Simulation summary

triclinic TlFeTc2O8 (#2) by r2SCAN+U -> magnetization 0.17 T, spin polarization ratio at the Fermi level -100 %
hexagonal LaAuCd (#189) by r²SCAN -> dNN(Au–Cd) 2.87 angstrom, dNN(La–Au) 3.17 angstrom